Computed values

formula, case, theory, remark, n-type SBH (polarization away from the interface) [eV], Φn (P pointing toward the interface) [eV], hole SBH at the interface on the tail side of the polarization vector [eV], EF − EV at the interface that the polarisation points towards [eV]
"short-circuited CoSi₂/o-Hf₀.₅Zr₀.₅O₂/CoSi₂ heterostructure (polar Pca2_1 phase, Si-terminated electrodes, all layers (001)-oriented)", "16 cation planes thick, ordered alloy, fluorite-type CoSi2 strained to fit the film, abrupt single-domain model, polarization counted from cubic fluorite", HSE06 band edges on the r2SCAN+rVV10 line-up, this method missed its lab check; the electrode is strained by up to 5.1%, 1.97, 1.93, 3.78, 3.81